Computed values

Within r2SCAN+rVV10, the reaction O-H* + InCp → O-In* + CpH (InCp = (cyclopentadienyl)indium) on a-HfO2 slab with 6.7 surface OH per nm² (1.19 nm² cell) (remark: one patch of a glass that a learned potential made) is found to have an In–O bond length of the newly formed bond in the product of 2.24 Å.

Within transition-state theory on rev-vdW-DF2//r2SCAN+rVV10, the reaction [C6H6N]* + GaMe3 → Me* + [C6H6N]GaMe2 (GaMe3 = trimethylgallium) at a full inhibitor layer of aniline (bound by aniline → C6H6N* + ½ H2; 4.5 per nm²) on clean (100) surface of TiN (1.78 nm² cell, gas at 10 Pa) (remark: not checked against measurements; a higher saddle may lie on the way; from a constrained structure, not a true saddle; with estimated vibrations) is found to have a log10 of the surface reaction rate constant relative to the adsorbed state, k in s⁻¹, T = 250 °C of -13.9.